Compound & Symmetry & System & Functional & Remark & Surface formation energy [J m-2] \\
\hline
(100) tetragonal HfFeMnSi$_2$ surface & I$\bar{4}$m2 & d$_{slab}$ = 7.4 Å & SevenNet-l3i5 (machine-learned potential) & - & 2.3 \\
(010) monoclinic Mo$_2$Ta$_2$C$_3$ surface & C2/m & d$_{slab}$ = 4.6 Å & DFT-PBEsol & - & 3.4 \\
(110) cubic AlNiRh$_2$ surface & Fm$\bar{3}$m & d$_{slab}$ = 6.2 Å & PET-OMat-S (machine-learned potential) & - & 1.9 \\
(101) tetragonal MnYGe surface & P4/nmm & d$_{slab}$ = 10.3 Å & DFT-PBEsol & - & 1.6 \\
(100) orthorhombic AgSbS$_2$ surface & Pnma & d$_{slab}$ = 12.4 Å & DFT-r2SCAN & - & 0.4 \\
(010) monoclinic ordered Zr$_{0.5}$Ti$_{0.5}$Si$_{0.5}$Ge$_{0.5}$ surface & Pm & d$_{slab}$ = 16.6 Å & DFT (LDA) & doubtful: it includes the strain energy of another functional's geometry & 2.0 \\
Cr3Co & Cmcm & (001) surface, 8.0 Å film & DFT-r2SCAN & doubtful: it includes the strain energy of another functional's geometry & 3.0 \\
La2CuSi & R3m & (11-20) surface, 8.4 Å film & DFT (LDA) & doubtful: it includes the strain energy of another functional's geometry & 1.2 \\
(111) cubic SnZr$_3$ surface & Pm$\bar{3}$m & d$_{slab}$ = 7.6 Å & DFT-PBEsol & - & 1.5 \\
(11$\bar{2}$0) rhombohedral Cu$_2$AgNi surface & R$\bar{3}$m & d$_{slab}$ = 6.6 Å & DFT-PBEsol & - & 1.6 \\
(11$\bar{2}$0) rhombohedral Fe$_2$LaSi surface & R3m & d$_{slab}$ = 5.9 Å & DFT-HSE06 & doubtful: it includes the strain energy of another functional's geometry & 1.2 \\
Ca2FeReO6 & P21/c & (010) surface, 8.3 Å film & DFT-r2SCAN & doubtful: it includes the strain energy of another functional's geometry & 1.4 \\
La4YSe5 & I4/mmm & (110) surface, 11.9 Å film & vdW-DF2 & doubtful: it includes the strain energy of another functional's geometry & 0.5 \\
(100) orthorhombic CdPb$_2$S$_3$ surface & Immm & d$_{slab}$ = 8.0 Å & DFT-r2SCAN & - & 0.4 \\
(11$\bar{2}$0) rhombohedral In$_2$O$_3$ surface & R$\bar{3}$ & d$_{slab}$ = 5.5 Å & DFT-PBEsol & - & 1.1 \\
(001) tetragonal NbVO$_4$ surface & I4$_1$/a & d$_{slab}$ = 10.1 Å & BEEF-vdW & doubtful: it includes the strain energy of another functional's geometry & 0.0 \\
K2PdNiH6 & P-3m1 & (11-20) surface, 5.6 Å film & DFT-HSE06 & doubtful: it includes the strain energy of another functional's geometry & 0.3 \\
InGaS2Se & Cm & (010) surface, 5.7 Å film & r2SCAN+SOC & doubtful: it includes the strain energy of another functional's geometry & 0.4 \\
Al5PSb4 & R3m & (11-20) surface, 4.3 Å film & DFT (LDA) & doubtful: it includes the strain energy of another functional's geometry & 0.6 \\
InAuNiSn & C2/m & (010) surface, 6.2 Å film & r2SCAN+rVV10 & - & 1.2 \\
(010) orthorhombic In$_8$Au$_3$Pd$_2$ surface & Cmmm & d$_{slab}$ = 13.0 Å & N12 & - & 0.8 \\
(11$\bar{2}$0) rhombohedral ordered Ca$_2$NCl$_{0.5}$I$_{0.5}$ surface & R$\bar{3}$m & d$_{slab}$ = 7.4 Å & DFT-PBEsol & - & 0.8 \\
(100) tetragonal RuHfPb$_2$O$_6$ surface & I4/m & d$_{slab}$ = 8.5 Å & DFT-PBEsol & - & 1.2 \\
CoIn8 & P-62m & (10-10) surface, 13.5 Å film & DFT-r2SCAN & - & 0.5 \\
(100) orthorhombic Al$_5$AuIrLa surface & Imm2 & d$_{slab}$ = 10.3 Å & DFT-r2SCAN & - & 1.4 \\
(0001) hexagonal Tb$_2$O$_3$ surface & - & d$_{slab}$ = 11.5 Å & DFT-r2SCAN & doubtful: the cell isn't fully relaxed & 5.9 \\
(010) orthorhombic Al$_5$Ni$_2$Co$_2$Ru surface & Amm2 & d$_{slab}$ = 8.0 Å & DFT-HSE06 & doubtful: it includes the strain energy of another functional's geometry & 2.1 \\
(110) orthorhombic Y$_4$CN surface & Imma & d$_{slab}$ = 7.5 Å & DFT-r2SCAN & - & 1.0 \\
(001) monoclinic NaAsS$_2$ surface & C2/c & d$_{slab}$ = 8.2 Å & rSCAN & doubtful: it includes the strain energy of another functional's geometry & 0.2 \\
(110) cubic LuPo surface & Fm$\bar{3}$m & d$_{slab}$ = 8.7 Å & DFT-r2SCAN & - & 0.5 \\
Ca2MgS3 & Immm & (010) surface, 13.8 Å film & HISS & doubtful: it includes the strain energy of another functional's geometry & 0.4 \\
(100) tetragonal MnNaRb$_2$F$_6$ surface & I4/mmm & d$_{slab}$ = 5.9 Å & PET-OMat-S (machine-learned potential) & - & 0.4 \\